crystal & space group & case & theory & remark & energy relative to the Pm order with 56% unlike pairs [meV/atom] \\
\hline
Zn2SeTe & Pm & ordering with Pm symmetry, 44% of pairs unlike & LAK & doubtful: it includes the strain energy of another functional's geometry & 6.957 \\